Computed values

Cu3Ag [P21/m] was studied in r²SCAN, where its elastic stiffness constant C44 equals 54.5 GPa, its elastic stiffness constant C55 equals 76.8 GPa, its elastic stiffness constant C66 equals 63.8 GPa, its elastic stiffness constant C15 equals 11.0 GPa, its elastic stiffness constant C25 equals 5.7 GPa and its elastic stiffness constant C35 equals -14.0 GPa.

C2H12GaN2O11P3 [#9] was studied in r2SCAN+rVV10, where its elastic stiffness constant C11 equals 86.5 GPa, its elastic stiffness constant C12 equals 26.3 GPa, its elastic stiffness constant C13 equals 35.3 GPa, its elastic stiffness constant C22 equals 80.0 GPa, its elastic stiffness constant C23 equals 35.0 GPa and its elastic stiffness constant C33 equals 104 GPa.

Sc6ZnS5 [#12] was studied in r²SCAN, where its elastic stiffness constant C11 equals 173 GPa, its elastic stiffness constant C12 equals 49.1 GPa, its elastic stiffness constant C13 equals 63.6 GPa, its elastic stiffness constant C22 equals 173 GPa, its elastic stiffness constant C23 equals 64.8 GPa and its elastic stiffness constant C33 equals 157 GPa.

Within r²SCAN, MgBi3Ba4O12 [#229] is found to have an elastic stiffness constant C11 of 226 GPa, an elastic stiffness constant C12 of 64.5 GPa and an elastic stiffness constant C44 of 71.4 GPa.